Relaxed structures from a DFT study of the etch step (*O)3SiCl + HF(g) + NH3(g) → (*O)2SiClF + *OH + NH3(g) (HF breaking the Si-O back bond, with NH3 as the proton's relay) on α-cristobalite SiO2(101) with 4.9 Cl per nm²

They can include metastable forms, forms that only their symmetry keeps from distorting, and reference structures, such as a clean host or a free molecule. Many lattices were held, and may come from another functional. Learned potentials proposed many of the starting structures, and made any amorphous part.

A slab (8 Cl, 1 F, 9 H, 56 O and 32 Si atoms), relaxed in r2SCAN+rVV10 with the first 40 atoms held:
106
Lattice="12.8567 0 0 -2.0524 12.6918 0 0 0 25" pbc="T T F"
H 7.08 2.814 6
H 3.353 5.987 6
H -0.375 9.16 6
H 8.755 12.333 6
H 1.73 0.184 6.474
H 10.859 3.357 6.474
H 7.132 6.53 6.474
H 3.405 9.703 6.474
O 5.86 1.102 7.332
O 2.133 4.275 7.332
O 11.262 7.448 7.332
O 7.535 10.621 7.332
Si 6.589 2.542 7.355
Si 2.862 5.715 7.355
Si -0.866 8.888 7.355
Si 8.264 12.061 7.355
Si 2.254 0.295 7.843
O 9.267 0.518 7.774
Si 11.383 3.467 7.843
O 5.539 3.691 7.774
Si 7.656 6.64 7.843
O 1.812 6.864 7.774
Si 3.929 9.813 7.843
O 10.941 10.037 7.774
O 0 2.816 7.898
O 9.129 5.989 7.898
O 5.402 9.162 7.898
O 1.675 12.335 7.898
Si 5.232 0.017 8.345
O 2.383 1.84 8.29
Si 1.505 3.19 8.345
O 11.512 5.013 8.29
Si 10.634 6.363 8.345
O 7.785 8.186 8.29
Si 6.907 9.536 8.345
O 4.058 11.358 8.29
O 7.806 2.577 8.414
O 4.078 5.75 8.414
O 0.351 8.923 8.414
O 9.481 12.096 8.414
Si 9.102 1.716 8.847
Si 5.379 4.893 8.844
Si 1.65 8.067 8.84
Si 10.779 11.239 8.841
O 10.407 2.672 8.866
O 6.682 5.847 8.867
O 2.954 9.02 8.868
O -0.772 12.194 8.867
O 5.258 0.629 9.844
O 1.528 3.816 9.837
O 10.671 6.999 9.832
O 6.948 10.176 9.826
O 8.891 1.116 10.329
O 5.184 4.293 10.329
O 1.448 7.464 10.322
O 10.584 10.636 10.323
Si 0.992 3.573 11.339
Si 10.15 6.772 11.341
O 5.852 8.313 11.309
Si 6.416 9.838 11.309
Si 4.751 0.43 11.358
O 0.23 2.151 11.38
O 9.372 5.357 11.379
O 2.054 11.655 11.517
O 5.207 10.86 11.644
O 3.613 1.534 11.694
O -0.036 4.746 11.747
O 9.13 7.951 11.749
O 10.994 0.603 11.836
Si 9.544 1.313 11.79
O 7.306 3.756 11.832
Si 5.82 4.397 11.812
O 3.597 6.973 11.78
Si 2.116 7.622 11.784
O -0.139 10.18 11.809
Si -1.623 10.826 11.79
O 9.745 2.886 12.125
O 2.256 9.176 12.203
O -1.48 12.388 12.177
Si 12.484 0.992 12.323
Si 8.796 4.176 12.31
O 5.947 5.927 12.305
Si 5.097 7.288 12.292
O 5.966 0.677 12.385
O 2.227 3.626 12.381
O 11.396 6.821 12.37
O 7.636 9.993 12.363
Si 1.343 10.493 12.37
H 4.744 10.677 12.472
Si 3.499 2.721 12.792
O 4.845 3.603 12.814
Si -0.175 5.952 12.817
O 1.158 6.86 12.831
Si 8.943 9.157 12.814
O 10.26 10.09 12.841
O 8.578 0.644 12.892
Si 7.101 0.648 13.509
Cl 8.775 4.765 14.239
Cl 5.008 8.076 14.16
Cl 12.438 1.596 14.25
Cl 1.232 11 14.324
F 6.934 1.928 14.41
Cl 3.25 1.974 14.647
Cl -0.436 5.255 14.688
Cl 8.686 8.443 14.682
Cl 4.83 11.73 14.715

A slab (8 Cl, 1 F, 9 H, 56 O and 32 Si atoms), relaxed in r2SCAN+rVV10 with the first 40 atoms held:
106
Lattice="12.8567 0 0 -2.0524 12.6918 0 0 0 25" pbc="T T F"
H 7.08 2.814 6
H 3.353 5.987 6
H -0.375 9.16 6
H 8.755 12.333 6
H 1.73 0.184 6.474
H 10.859 3.357 6.474
H 7.132 6.53 6.474
H 3.405 9.703 6.474
O 5.86 1.102 7.332
O 2.133 4.275 7.332
O 11.262 7.448 7.332
O 7.535 10.621 7.332
Si 6.589 2.542 7.355
Si 2.862 5.715 7.355
Si -0.866 8.888 7.355
Si 8.264 12.061 7.355
Si 2.254 0.295 7.843
O 9.267 0.518 7.774
Si 11.383 3.467 7.843
O 5.539 3.691 7.774
Si 7.656 6.64 7.843
O 1.812 6.864 7.774
Si 3.929 9.813 7.843
O 10.941 10.037 7.774
O 0 2.816 7.898
O 9.129 5.989 7.898
O 5.402 9.162 7.898
O 1.675 12.335 7.898
Si 5.232 0.017 8.345
O 2.383 1.84 8.29
Si 1.505 3.19 8.345
O 11.512 5.013 8.29
Si 10.634 6.363 8.345
O 7.785 8.186 8.29
Si 6.907 9.536 8.345
O 4.058 11.358 8.29
O 7.806 2.577 8.414
O 4.078 5.75 8.414
O 0.351 8.923 8.414
O 9.481 12.096 8.414
Si 9.102 1.717 8.846
Si 5.378 4.892 8.844
Si 1.65 8.066 8.84
Si 10.779 11.24 8.84
O 10.407 2.672 8.865
O 6.681 5.847 8.868
O 2.955 9.022 8.871
O -0.772 12.194 8.867
O 5.255 0.625 9.846
O 1.529 3.817 9.837
O 10.662 6.997 9.833
O 6.96 10.16 9.831
O 8.891 1.116 10.326
O 5.177 4.289 10.326
O 1.448 7.467 10.323
O 10.588 10.635 10.32
Si 0.994 3.585 11.341
Si 10.132 6.773 11.342
O 5.782 8.345 11.329
Si 6.387 9.853 11.308
Si 4.756 0.441 11.365
O 0.229 2.165 11.389
O 9.371 5.348 11.384
O 2.065 11.659 11.53
O 5.187 10.893 11.631
O 3.617 1.545 11.695
O -0.025 4.77 11.743
O 9.107 7.954 11.742
O 11 0.607 11.825
Si 9.54 1.298 11.793
O 7.299 3.759 11.823
Si 5.817 4.402 11.807
O 3.576 6.958 11.804
Si 2.107 7.629 11.788
O -0.141 10.182 11.815
Si -1.628 10.829 11.789
H 4.363 10.492 11.933
O 9.723 2.869 12.149
O 2.276 9.194 12.18
O -1.478 12.391 12.172
Si 12.486 0.997 12.322
Si 8.786 4.17 12.316
O 5.951 5.939 12.28
Si 5.076 7.284 12.313
O 5.969 0.678 12.389
O 2.229 3.635 12.384
O 11.376 6.828 12.373
O 7.613 10.009 12.354
Si 1.338 10.499 12.377
Si 3.5 2.731 12.796
O 4.841 3.62 12.818
Si -0.189 5.969 12.818
O 1.128 6.904 12.84
Si 8.92 9.167 12.801
O 10.243 10.094 12.829
O 8.588 0.579 12.87
Si 7.115 0.598 13.507
Cl 8.752 4.774 14.241
Cl 4.995 8.026 14.194
Cl 12.435 1.59 14.253
Cl 1.228 10.979 14.333
F 6.988 1.908 14.379
Cl 3.252 1.975 14.647
Cl -0.443 5.257 14.683
Cl 8.661 8.456 14.669
Cl 4.821 11.723 14.746

A slab (8 Cl, 1 F, 9 H, 56 O and 32 Si atoms), relaxed in r2SCAN+rVV10 with the first 40 atoms held:
106
Lattice="12.8567 0 0 -2.0524 12.6918 0 0 0 25" pbc="T T F"
H 7.08 2.814 6
H 3.353 5.987 6
H -0.375 9.16 6
H 8.755 12.333 6
H 1.73 0.184 6.474
H 10.859 3.357 6.474
H 7.132 6.53 6.474
H 3.405 9.703 6.474
O 5.86 1.102 7.332
O 2.133 4.275 7.332
O 11.262 7.448 7.332
O 7.535 10.621 7.332
Si 6.589 2.542 7.355
Si 2.862 5.715 7.355
Si -0.866 8.888 7.355
Si 8.264 12.061 7.355
Si 2.254 0.295 7.843
O 9.267 0.518 7.774
Si 11.383 3.467 7.843
O 5.539 3.691 7.774
Si 7.656 6.64 7.843
O 1.812 6.864 7.774
Si 3.929 9.813 7.843
O 10.941 10.037 7.774
O 0 2.816 7.898
O 9.129 5.989 7.898
O 5.402 9.162 7.898
O 1.675 12.335 7.898
Si 5.232 0.017 8.345
O 2.383 1.84 8.29
Si 1.505 3.19 8.345
O 11.512 5.013 8.29
Si 10.634 6.363 8.345
O 7.785 8.186 8.29
Si 6.907 9.536 8.345
O 4.058 11.358 8.29
O 7.806 2.577 8.414
O 4.078 5.75 8.414
O 0.351 8.923 8.414
O 9.481 12.096 8.414
Si 9.1 1.717 8.847
Si 5.377 4.894 8.845
Si 1.649 8.066 8.841
Si 10.781 11.238 8.845
O 10.408 2.667 8.871
O 6.682 5.847 8.866
O 2.954 9.021 8.865
O -0.773 12.196 8.864
O 1.51 3.829 9.829
O 10.652 7.009 9.829
O 7.016 10.141 9.827
O 5.29 0.619 9.852
O 8.854 1.103 10.329
O 5.171 4.307 10.331
O 1.437 7.469 10.32
O 10.604 10.648 10.333
H 5.443 11.909 10.819
Si 0.952 3.649 11.332
Si 10.089 6.834 11.333
Si 6.372 9.985 11.301
Si 4.722 0.5 11.364
O 0.17 2.239 11.414
O 9.296 5.427 11.387
O 5.608 8.569 11.428
O 5.289 11.184 11.438
O 1.926 11.773 11.504
O 3.663 1.694 11.642
O -0.057 4.855 11.696
O 9.085 8.046 11.7
O 10.953 0.665 11.842
Si 9.494 1.353 11.804
Si 5.777 4.52 11.816
Si 2.062 7.689 11.795
Si -1.655 10.884 11.819
O 7.242 3.84 11.893
O 3.525 7.007 11.858
O -0.181 10.235 11.932
O 9.67 2.934 12.095
O 2.229 9.257 12.135
O 5.938 6.085 12.182
O -1.52 12.458 12.158
Si 12.441 1.056 12.336
Si 8.747 4.238 12.325
O 5.928 0.694 12.413
O 2.184 3.716 12.372
O 11.314 6.873 12.387
Si 5.012 7.396 12.355
O 7.566 10.073 12.388
Si 1.333 10.57 12.393
Si 3.479 2.843 12.775
Si -0.232 6.027 12.803
O 1.063 6.986 12.844
Si 8.881 9.225 12.798
O 10.182 10.178 12.848
O 8.536 0.665 12.891
O 4.777 3.796 12.851
Si 7.068 0.458 13.519
F 4.912 11.718 14.157
Cl 12.385 1.618 14.275
Cl 8.8 4.809 14.258
Cl 4.971 7.983 14.285
Cl 1.387 11.057 14.352
Cl 3.189 2.026 14.593
Cl -0.46 5.259 14.65
Cl 8.635 8.451 14.642
Cl 6.821 1.786 15.017

A slab (8 Cl, 1 F, 9 H, 56 O and 32 Si atoms), relaxed in r2SCAN+rVV10 with the first 40 atoms held:
106
Lattice="12.8567 0 0 -2.0524 12.6918 0 0 0 25" pbc="T T F"
H 7.08 2.814 6
H 3.353 5.987 6
H -0.375 9.16 6
H 8.755 12.333 6
H 1.73 0.184 6.474
H 10.859 3.357 6.474
H 7.132 6.53 6.474
H 3.405 9.703 6.474
O 5.86 1.102 7.332
O 2.133 4.275 7.332
O 11.262 7.448 7.332
O 7.535 10.621 7.332
Si 6.589 2.542 7.355
Si 2.862 5.715 7.355
Si -0.866 8.888 7.355
Si 8.264 12.061 7.355
Si 2.254 0.295 7.843
O 9.267 0.518 7.774
Si 11.383 3.467 7.843
O 5.539 3.691 7.774
Si 7.656 6.64 7.843
O 1.812 6.864 7.774
Si 3.929 9.813 7.843
O 10.941 10.037 7.774
O 0 2.816 7.898
O 9.129 5.989 7.898
O 5.402 9.162 7.898
O 1.675 12.335 7.898
Si 5.232 0.017 8.345
O 2.383 1.84 8.29
Si 1.505 3.19 8.345
O 11.512 5.013 8.29
Si 10.634 6.363 8.345
O 7.785 8.186 8.29
Si 6.907 9.536 8.345
O 4.058 11.358 8.29
O 7.806 2.577 8.414
O 4.078 5.75 8.414
O 0.351 8.923 8.414
O 9.481 12.096 8.414
Si 5.378 4.892 8.843
Si 1.651 8.067 8.842
Si 10.783 11.241 8.841
Si 9.099 1.712 8.856
O 10.405 2.669 8.868
O 6.68 5.851 8.867
O 2.954 9.024 8.867
O -0.774 12.201 8.867
O 5.214 0.686 9.801
O 1.539 3.819 9.834
O 10.727 6.983 9.83
O 6.89 10.182 9.844
O 8.894 1.095 10.338
O 5.187 4.294 10.329
O 1.471 7.469 10.328
O 10.621 10.641 10.328
Si 4.816 0.548 11.347
Si 1.044 3.572 11.348
Si 10.262 6.684 11.341
O 0.34 2.125 11.416
O 9.554 5.238 11.374
Si 6.604 9.858 11.402
O 5.898 8.41 11.451
O 0.047 10.312 11.65
O 2.306 11.721 11.63
O 11.067 0.601 11.732
O 3.592 1.545 11.742
O 3.666 7.006 11.743
Si 9.583 1.247 11.793
O 7.357 3.812 11.777
Si 5.863 4.418 11.793
O 0.001 4.723 11.776
Si 2.177 7.637 11.774
O 9.194 7.805 11.768
Si -1.487 10.806 11.754
O 6.148 1.04 12.112
O 9.736 2.799 12.197
O 2.334 9.187 12.187
O 7.976 9.965 12.25
O 5.64 10.933 12.152
O -1.459 12.347 12.232
Si 12.527 0.968 12.316
Si 8.847 4.132 12.306
O 5.995 5.954 12.269
Si 5.135 7.308 12.343
O 2.291 3.698 12.372
O 11.503 6.819 12.365
Si 1.486 10.545 12.354
Si 3.535 2.771 12.803
O 4.905 3.623 12.822
Si -0.082 5.944 12.835
O 1.256 6.845 12.833
Si 9.181 9.046 12.797
O 10.554 9.892 12.804
O 8.734 0.519 12.953
H 6.104 1.151 13.067
Si 5.922 11.884 13.433
F 4.533 12.222 14.12
Cl 12.385 1.573 14.24
Cl 8.777 4.75 14.23
Cl 4.996 7.94 14.26
Cl 1.232 10.963 14.315
Cl 3.282 2.053 14.672
Cl -0.354 5.27 14.712
Cl 8.9 8.354 14.667
Cl 6.955 11.079 14.965
